DFT results

crystal; space group; case; theory; remark; result
splitting of chemisorbed SiF₃I into adsorbed SiF₃ and an iodine adatom on Si-terminated WSi₂(112) with the tetragonal structure; -; -; harmonic transition-state theory on optB88-vdW//rev-vdW-DF2; the same calculation in rev-vdW-DF2 missed its lab check on barriers; "log10 of the forward rate constant in s⁻¹ (200 °C) 9.6; log10 of the forward rate constant in s⁻¹ (300 °C) 10.1; log10 of the forward rate constant in s⁻¹ (400 °C) 10.4; log10 of the backward rate constant in s⁻¹ (300 °C, per site at unit coverages) -2.8; log10 of the reaction probability per collision from the gas (300 °C) -2.5"
ionizing electron–AlH(OH)₂ collision in the gas phase that yields the AlH(OH) cation, a neutral OH fragment and 2 free electrons; -; -; ωB97M-V//ωB97X-D3(BJ); not checked against measurements; thermochemical threshold energy at 0 K 12.53 eV
electron-induced heterolysis TaCl₄(OAc) → TaCl₄⁺ + OAc⁻ in the gas phase; -; -; ωB97M-V//ωB97X-D3(BJ); not checked against measurements; thermochemical threshold energy at 0 K 8.34 eV
amorphous In-Ga-Zn oxide (In:Ga:Zn = 1:1:2); -; O atom (neighbours Zn at 1.95 Å (which has 4 O), Ga at 1.98 Å (5 O), Zn at 2.08 Å (4 O), In at 2.48 Å (6 O)), defect-free, quenched sample 6; HSE06 ΔSCF on r²SCAN geometries; "not checked against measurements; a learned potential made the glass"; core-level O 1s binding-energy shift (relative to its element's mean in the defect-free film) -0.37 eV
amorphous Al2O3 with 7.2 F per nm²; -; reaction MoOCl4 → MoOCl3* + Cl*, 1.11 nm² cell; optB88-vdW//r²SCAN+rVV10; "r2SCAN+rVV10 missed its lab check on barriers; includes a rearrangement of the surface; one patch of a glass that a learned potential made; the slab has a lower form"; activation barrier (from the adsorbed state) 0.60 eV
H segregated to the coincidence interface between Mo(110) and Si-terminated 3C-SiC(111); -; one solute atom per 0.84 nm², matched at 6:5 surface cells, rotated by 19.5°, SiC strained by 2.3% and 0.2%; r2SCAN; "not checked against measurements; an idealized interface, with no sites tried inside the SiC; includes a transfer of charge that parted faces wouldn't have"; free-surface segregation energy from an interstitial site in bulk Mo (negative if bound) (solute on the SiC fracture surface) -2.14 eV
fluorinated monoclinic HfO2(-111), with 18.3 F per nm²; -; etch step *HfF5 + *O + HF(g) + HF(g) → *HfF5-F + *O-H + HF(g) (HF splitting its H-F bond over HfF5 and O, with a second HF as the proton's relay), 1.31 nm² cell; HSE06-D3(BJ)//r²SCAN+rVV10; "not checked against measurements; the surface is metastable, as it has a lower form"; co-adsorption energy of both molecules before reaction (negative if bound) -1.39 eV
elementary step C₂H₂_ad → 2 CH_ad on Si-terminated CoSi₂(111); -; -; optB88-vdW//rev-vdW-DF2; not checked against measurements; reaction energy (each species adsorbed separately) 1.86 eV
gas-phase reaction WO2(NMe2)2 → WO2(NMe2) + NMe2; -; -; a collision-limit estimate on ωB97M(2)//PBE0-D3(BJ); not checked against measurements; "log10 of an upper bound on the high-pressure rate constant in s⁻¹ (200 °C) -21.1; log10 of an upper bound on the high-pressure rate constant in s⁻¹ (300 °C) -13.9; log10 of an upper bound on the high-pressure rate constant in s⁻¹ (400 °C) -8.9"
O2 adsorbed on bare Al(111); -; coverage 0.91 per nm², reacted: split into 2 × O (on Al), 1 O-O bond opened; r²SCAN+rVV10; -; "work function change on adsorption -0.08 eV; magnitude of the adsorbate's Hirshfeld spin moment 0.00 μB"
aqueous [Cu(C₂H₃N₃)₂]⁺ ion; -; "linear, singlet, ligand bound by 2 ring N, protonated at ring N ×2; ligand, in any protonation state: 1,2,4-triazole"; B3LYP-D4/C-PCM with no outer waters; -; highest harmonic wavenumber 3581 cm-1
adsorbate-free InP(110); -; "reaction PH2C(CH3)3(g) → PHC(CH3)3* + H* (dissociative adsorption; PHC(CH3)3 goes to the In atom and H to the P atom) at two bonded surface atoms (bare In and bare P), 1.47 nm² cell"; r²SCAN+rVV10; charges from the smooth valence density; "total Bader charge of the atoms that came from the gas (at the transition state) -0.10 e; total Bader charge of the atoms that came from the gas (with the products adsorbed) -0.68 e"
bare Ru(0001) slab; -; "reaction [C4H9S]* + Ru(EtCp)(dmpd) → dmpd* + [C4H9S]Ru(EtCp) (Ru(EtCp)(dmpd) = (2,4-dimethylpentadienyl)(ethylcyclopentadienyl)ruthenium) at a full inhibitor layer of butanethiol (bound by BuSH → C4H9S* + ½ H2; 5.7 per nm²), less one molecule per cell,, 1.57 nm² cell, gas at 10 Pa"; transition-state theory on rev-vdW-DF2//r²SCAN+rVV10; "not checked against measurements; a higher saddle may lie on the way; from a constrained structure, not a true saddle; the separated products may be too high; with estimated vibrations"; "log10 of the net rate per site in s⁻¹, ignoring competing reactions (150 °C) -37.0; log10 of the net rate per site in s⁻¹, ignoring competing reactions (250 °C) -29.4; log10 of the net rate per site in s⁻¹, ignoring competing reactions (350 °C) -24.5"
alpha-quartz silicon dioxide; P3₂21, No. 154; Al–vacancy complex (Al_Si–V_O), charge 0, spin 1/2, about C1 symmetry, nucleus: O with 1 Si at 1.59 Å and 1 Al at 1.67 Å, 3.9 Å from the atom with the most spin; HSE06; this charge is never the stable one; net p spin on the atom (in its PAW sphere) 0.015 electrons
vacuum-separated Hf₀.₅Zr₀.₅O₂ (001) slab containing 6 cation planes and constructed from the non-centrosymmetric orthorhombic structure (space group Pca2_1); -; polar axis c, Hf and Zr in alternate planes, with 4 H2O taken up on each face per 26 Å² cell, faces named by its polarization as cut; PBEsol on r²SCAN+rVV10 geometries; not checked against measurements; energy of the crystal that it was cut from relative to the bulk monoclinic (P21/c) phase 55.8 meV per cation
amorphous phase of In-Ga-Zn-O with 4:1:1 cation stoichiometry; -; "Zn atom (neighbours O at 1.87, 1.90, 2.00 and 2.11 Å; nearest metal In at 2.90 Å), defect-free, quenched sample 1"; HSE06 ΔSCF on r²SCAN geometries; "not checked against measurements; a learned potential made the glass"; core-level Zn 2p binding-energy shift (relative to its element's mean in the defect-free film) 0.10 eV
Br* + NH₃* → HBr* + NH₂* on Si-terminated TaSi₂(101̄2); -; -; optB88-vdW//rev-vdW-DF2; the same calculation in rev-vdW-DF2 missed its lab check; activation barrier from the separately adsorbed reactants 1.34 eV
aqueous [Ru(C2H3N3)(H2O)5]³⁺; -; "octahedral, doublet, ligand bound by 1 ring N, protonated at ring N; ligand, in any protonation state: 1,2,3-triazole"; B3LYP-D4/C-PCM with no outer waters; -; "O-H bond length of the most positive H 0.975 Å; zero-point energy 500.4 kJ/mol; coordination number of Ru 6"
perovskite SrTiO3; -; (111) film at -1% biaxial strain, space group P-1; LDA; not checked against measurements; "strain energy relative to the stress-free cell 12.9 meV per formula unit; mean in-plane stress (positive if tensile) -3.7 GPa"
Si(001)-(2×1)-Cl surface with SB steps (rebonded); -; "reaction H2(g) + Cl* → H* + HCl(g) (exchange with a surface group; the two bonds swap partners) at a surface Si atom that is rebonded to a step, 4.73 nm² cell"; RPBE//r²SCAN+rVV10; "not checked against measurements; includes a rearrangement after desorption"; desorption energy of the gaseous product -0.69 eV
fourth transition state in the aqueous cleavage of the Si-Ge bond of Si(OSiH3)2(GeH3)-GeH3 (a cluster model of SiGe under its native oxide) by F⁻; -; "3 further explicit waters, etchant at 1 mol/L, associative path; at this point: H transfer"; ωB97M-V/SMD//B3LYP-D4; -; "intrinsic atomic orbital charge on the central Si 1.56 e; intrinsic atomic orbital charge on the leaving Ge -0.15 e"
short-circuited thin-film capacitor of (001)-oriented P4mm PbZr₀.₅Ti₀.₅O₃ contacted by the NbO₂ planes of two SrNbO₃(001) electrodes; -; 17 cation planes thick, ending in PbO, ordered alloy, cubic perovskite SrNbO3 strained to fit the film, abrupt single-domain model; PBEsol with a finer k-mesh on r²SCAN+rVV10 geometries; "the same calculation in HSE06 missed its lab check; sensitive to spin; carriers spilled into the film in r2SCAN+rVV10, so barriers and fields reflect a pinned band edge, not the interface"; "electron barrier (interface that the polarization points away from) 0.18 eV; electron barrier (interface that the polarization points toward) -0.32 eV; hole barrier (interface that the polarization points away from) 2.23 eV; hole barrier (interface that the polarization points toward) 2.72 eV"
free-standing 1T-HfS₂ monolayer with Ge at the S site; -; -; HSE06; "depends on the cell's size; a charge is only barely stable; such values missed their lab check"; "transition level above valence band (+1/0) 1.56 eV; transition level below conduction band (+1/0) 0.62 eV; transition level relative to the vacuum level (+1/0) -5.50 eV"
gaseous benzotriazole; -; -; CCSD(T)//ωB97X-D3(BJ); "not checked against measurements; more diffuse functions might bind the anion more; the ion is at best metastable"; anion vertical detachment energy -0.10 eV
gas-phase ligand-exchange reaction TaI₅ + Al(C₂H₅)₃ → Ta(C₂H₅)I₄ + Al(C₂H₅)₂I; -; -; ωB97M-V//ωB97X-D3(BJ); not checked against measurements; activation enthalpy at 298 K (from separated reactants, singlet path) -36.5 kJ/mol
reaction MoO2Br2* + SiCl3* → MoO2Br* + SiBrCl3* on Si-terminated hexagonal MoSi2(10-11); -; -; harmonic transition-state theory on rev-vdW-DF2; "this method missed its lab check on barriers; the surface itself rearranges; a lower path, on which other bonds change too, may exist; further bonds break past the saddle"; "log10 of the forward rate constant in s⁻¹ (200 °C, per site at unit coverages) 2.0; log10 of the forward rate constant in s⁻¹ (300 °C, per site at unit coverages) 3.8; log10 of the forward rate constant in s⁻¹ (400 °C, per site at unit coverages) 5.1; log10 of the backward rate constant in s⁻¹ (300 °C, per site at unit coverages) 7.3"
amorphous InGaZnO4; -; "O atom (bonded to 4 In; 2.89 Å from the defect) at an O vacancy holding one H (charge +1; as H on metal; the missing O was bonded to 1 In, 1 Ga and 1 Zn; nearest metals In at 1.9 Å, Ga at 2.3 Å, Zn at 2.4 Å, In at 2.8 Å and In at 3.4 Å)"; r2SCAN; "such values missed their lab check; a learned potential made the glass"; "quadrupole coupling C_Q of ¹⁷O 3.55 MHz; field-gradient asymmetry η 0.51"
baddeleyite (zirconium oxide); -; C–vacancy complex (C_O–V_O), charge -1, spin 1/2, on the O site with 4 Zr at a mean 2.21 Å and the O site with 3 Zr at a mean 2.09 Å, about C1 symmetry, nucleus: Zr with 6 O at 2.10 to 2.30 Å and 1 C at 2.19 Å, 6.19 Å from the atom with the most spin; PBEsol on HSE06 geometries; not checked against measurements; quadrupole coupling eQVzz/h of ⁹¹Zr -29.6 MHz
threefold-coordinated Si atom with one dangling bond and three O neighbours, near the interface between SiO₂ and Si₀.₅Ge₀.₅(001) strained to the Si lattice; -; 3.6 Å into the amorphous SiO2 from interface 2, total charge 0, reaction: Si• + H2O → Si-OH + H; LC-ωPBE; "one path at one site in one model; an end point may not be fully relaxed; the path dips below its start; the path dips below its end; not checked against measurements"; reaction energy (final less initial state) -0.36 eV
strontium- and titanium-codoped wurtzite AlN, with 12.5% and 12.5% of cation sites occupied, respectively; -; stress-free, one quasi-random Al36Sr6Ti6N48 cell; LDA; -; "static permittivity perpendicular to c (at fixed strain) 10.81; static permittivity along c (at fixed strain) 12.56"
product adduct in the gas-phase ligand-exchange reaction of AlF₃ with Al(C₂H₅)₃ to give Al(C₂H₅)F₂ and Al(C₂H₅)₂F; -; singlet; ωB97X-D3(BJ); -; "entropy at 298 K and 1 bar relative to the separated reactants -174.0 J/(mol K); F-Al distance (additional bond between the two reactants) 1.86 Å; F-Al Mayer bond order (additional bond between the two reactants) 0.53; total Hirshfeld charge on the first reactant's atoms -0.08 e"
Hf2Si; I4/mcm; interstitial Hf, in an open site, not as a dumbbell, lowest such form found; r2SCAN; -; relaxation volume (96-site supercell) 25.7 Å³